First-principles data

Compound	Symmetry	Case	Theory	Remark	Result
Cu (copper)	Fm-3m, cubic	Ni-P complex formed by replacing two Cu atoms with one Ni and one P, 108-site supercell	r2SCAN	this method missed its lab check on indium's pairs in Cu and Ag	binding energy (of the most stable configuration found, positive if they attract) 0.152 eV
single Se atom on free-standing graphene, V6 pore, 6 rim C–H terminations (one H per rim atom)	-	-	RPBE-D3(0) on r2SCAN+rVV10 geometries	barely checked against measurements	binding energy (at its deepest site, against the free atom, positive if bound) 0.94 eV
Ru	P63/mmc	Mn-C pair (Mn on Ru's site and interstitial C), 96-site supercell, 3.34 Å apart, sharing 3 host neighbours, C beside 6 Ru	RPBE on rescaled r2SCAN geometries	not checked against measurements; the functionals find different magnetic states	binding energy (positive if they attract) 0.079 eV
RuAl (ruthenium aluminide)	Pm-3m, cubic	Ti_Al-H_i pair, CsCl type structure, 108-site supercell, 1.90 Å apart, sharing 2 host neighbours, H beside 2 Ru and 1 Al	RPBE on rescaled r2SCAN geometries	not checked against measurements	binding energy (positive if they attract) 0.143 eV
Mo (molybdenum)	Im-3m, cubic	Si_Mo-H_i pair, 108-site supercell	PBEsol on rescaled r2SCAN geometries	not checked against measurements	binding energy (of the most stable configuration found, positive if they attract) 0.043 eV
Al	Fm-3m	B-O pair (interstitial B and interstitial O), 108-site supercell, 5.19 Å apart, sharing no host neighbours, B beside 6 Al, O beside 4 Al	RPBE on rescaled r2SCAN geometries	not checked against measurements	binding energy (positive if they attract) 0.036 eV
one O atom on suspended monolayer hexagonal BN with a hexavacancy of one ring	-	-	RPBE-D3(0) on r2SCAN+rVV10 geometries	barely checked against measurements	binding energy (at its deepest site, against the free atom, positive if bound) 5.53 eV; energy relative to ½ O2 (at its deepest site) -2.64 eV; energy relative to an adatom on the pristine sheet (at its deepest site) -3.92 eV
one Sr atom on free-standing monolayer 1H-MoS2 with Nb in place of one Mo	-	-	HSE06+rVV10 on r2SCAN+rVV10 geometries	the same calculation in r2SCAN+rVV10 missed its lab check	binding energy (at its deepest site, against the free atom, positive if bound) 3.64 eV; energy relative to the free atom (at the transition state for passing through) 5.44 eV; energy relative to an adatom on the pristine sheet (at its deepest site) -2.06 eV; energy relative to an adatom on the pristine sheet (at the transition state for passing through) 7.02 eV
one Al atom on free-standing pristine monolayer 1T-ZrS2	-	-	rev-vdW-DF2 on r2SCAN+rVV10 geometries	the same calculation in r2SCAN+rVV10 missed its lab check	binding energy (at its deepest site, against the free atom, positive if bound) 2.67 eV
Rh (rhodium)	Fm-3m, cubic	Ti_Rh-N_i pair, 108-site supercell, 3.38 Å apart, sharing 3 host neighbours, N beside 6 Rh	RPBE on rescaled r2SCAN geometries	not checked against measurements; the interaction reaches far, so further shells and periodic images may matter	binding energy (positive if they attract) 0.094 eV
one B atom on an unsupported monolayer of h-BN perforated by a six-atom, one-ring pore with 6 singly H-capped rim atoms	-	-	rev-vdW-DF2 on r2SCAN+rVV10 geometries	barely checked against measurements; a lower state that displaces an atom of the sheet isn't counted	binding energy (at its deepest site, against the free atom, positive if bound) 1.17 eV; energy relative to an adatom on the pristine sheet (at its deepest site) -0.51 eV
single Y atom on freestanding pristine monolayer 1H-MoTe2	-	-	RPBE on r2SCAN+rVV10 geometries	the same calculation in r2SCAN+rVV10 missed its lab check; at its deepest site the atom has taken the place of one Mo, which it pushed off	binding energy (at its deepest site, against the free atom, positive if bound) 2.20 eV
single Ga adatom on suspended monolayer 1H (trigonal prismatic) MoS2 with one Mo site occupied by Re	-	-	HSE06+rVV10 on r2SCAN+rVV10 geometries	the same calculation in r2SCAN+rVV10 missed its lab check	binding energy (at its deepest site, against the free atom, positive if bound) 1.83 eV; energy relative to the free atom (at the transition state for passing through) 2.05 eV; energy relative to an adatom on the pristine sheet (at its deepest site) -0.32 eV; energy relative to an adatom on the pristine sheet (at the transition state for passing through) 3.56 eV
CuAl2 (copper dialuminide)	I4/mcm, tetragonal	Mn_Cu-O_i pair, θ phase structure, 96-site supercell, 3.84 Å apart, sharing 1 host neighbour, O beside 4 Al	PBEsol on rescaled r2SCAN geometries	not checked against measurements; the functionals find different magnetic states	binding energy (positive if they attract) 0.105 eV